Q: What does r2SCAN on r2SCAN+rVV10 geometries give for a Cl atom (in Cl4W; bonded to W, and to W of the surface; one of 3 alike) of reacted WCl6 (split into Cl4W (on W) and 2 × Cl (on W)) on bare W(110) (coverage 0.88 per nm²) (remark: other products may be lower)?
A: The Bader charge of Cl (ground state) is -0.61 e, the Bader charge of Cl (with the core hole, counting its charge) is -0.07 e, the adsorbate's gain of Bader electrons with the core hole (which overstates the charge transfer) is 0.74 and the range of the initial-state Cl 2p3/2 shifts over the like atoms (highest less lowest) is 0.10 eV.

Task: estimate the r2SCAN on r2SCAN+rVV10 geometries result for a Cl atom (bonded to Cl, and to O and Hf of the surface) of intact adsorbed Cl2 on clean monoclinic HfO₂(001) slab (coverage 0.95 per nm²) (remark: the surface is metastable, as it has a lower form; partly dissociated, with a bond stretched by over 18%; at best metastable, as a reacted form is lower; a bond of the surface opens).
Answer: Bader charge of Cl (ground state) 0.04 e